DFT results

CaY2Cu2Au (I4mm), on the lattice of CaY2Pt2Au by r2SCAN+D3(BJ)-ATM => density of states within about 0.4 eV of the Fermi level 0.592 states/eV per atom
Pb2HgSnSe4 (P2/m) by DFT (PBEsol) => density of states within about 0.2 eV of the Fermi level 0.163 states/eV per atom, shear modulus (Hill average) 18.52 GPa, Young's modulus (Hill average) 50.10 GPa, Poisson's ratio (Hill average) 0.353, longitudinal speed of sound in a polycrystal 3.140 km/s, transverse speed of sound in a polycrystal 1.498 km/s
trigonal Mg₅ZnTe₆ (P-31m) by hybrid DFT (HSE06) (remark: without LO-TO splitting) => highest zone-center phonon 295 cm-1
Ba2SH2 (P-3m1) by r2SCAN+D3(BJ) => volume 25.5 Å³/atom